DFT results

According to HSE06, the (10-10) surface of TiAl2 in P63/mmc (8.8 Å film) (remark: doubtful: it includes the strain energy of another functional's geometry) has an E_surf of 1.66 J m-2.